First-principles data

We ran DFT (r2SCAN) on LaAg8In3 in P3m1 and found that its C$_{abs}$/V of a small sphere in water (400–700 nm) is 16 μm²/μm³ and its C$_{abs}$/V of a small sphere in water (700–1350 nm) is 2.6 μm²/μm³.
We ran DFT (r2SCAN) on monoclinic La$_4$IrO$_7$ in C2/m, No. 12 and found that its bulk modulus −V(∂P/∂V) is 118 GPa.
We ran DFT (r2SCAN) on monoclinic Tl$_3$AgMn$_2$Se$_6$ in C2/m, No. 12 and found that its mean Tl Bader volume is 27.6 Å^3, its mean Ag Bader volume is 18.8 Å^3, its mean Mn Bader volume is 11.4 Å^3 and its mean Se Bader volume is 27.2 Å^3.
We ran r2SCAN+U on monoclinic Ag$_2$Ni$_2$SbO$_6$ in C2/m, No. 12 and found that its total magnetic moment per atom is 0.0 μB per atom.
We ran DFT (r2SCAN) on tetragonal NiIr$_3$ in I4/mmm, No. 139 and found that its ⟨ε$_2$^inter⟩ (800–2500 nm) is 81.
We ran DFT (r2SCAN) on Sr3Ga3Ge2SbO14 in P321 and found that its m$_h$ (∥ ab) is 8.5 m_0 and its m*$_h$,∥c is 5.9 m_0.
We ran r2SCAN+rVV10 on triclinic C$_{10}$H$_{12}$Nd$_2$O$_{14}$ in P$\bar{1}$, No. 2 and found that its mean Nd Bader volume is 15.8 Å^3, its mean H Bader volume is 4.4 Å^3, its mean C Bader volume is 6.4 Å^3 and its mean O Bader volume is 15.6 Å^3.
We ran DFT (r2SCAN) on ZrNiIrIn in F-43m and found that its imaginary dielectric function ε$_2$ (interband only) at 3 eV is 17 and its imaginary dielectric function ε$_2$ (interband only) at 5 eV is 12.
We ran DFT (r2SCAN) on tetragonal CoNi$_5$Zn$_4$ in P4/mmm, No. 123 and found that its real part of the dielectric function at 633 nm is -10 and its imaginary dielectric function ε$_2$(633 nm) is 17.
When triclinic CoTi$_3$Sn$_2$(PO$_4$)$_6$ in P1, No. 1 is calculated with r2SCAN+U, the first-order pressure coefficient of the electronic gap is 41.2 meV/GPa, the calculated hydrostatic deformation potential of the gap (dE_g/dlnV) is -2.04 eV, the calculated dE_g^dir/d ln V is -2.13 eV, the slope of ln(magnetic moment) vs. ln(volume) is 0.00 and the bulk modulus −V(∂P/∂V) is 49.4 GPa.
We ran DFT (r2SCAN) on orthorhombic TlIn$_3$F$_{10}$ in Pmma, No. 51 and found that its mean Tl Bader volume is 29.8 Å^3, its mean In Bader volume is 10.8 Å^3 and its mean F Bader volume is 14.4 Å^3.
When monoclinic RbAg$_3$S$_2$ in C2/m, No. 12 is calculated with DFT (r2SCAN), the average net Bader charge per Rb atom is 0.82 e, the average net Bader charge per Ag atom is 0.30 e and the average net Bader charge per S atom is -0.86 e.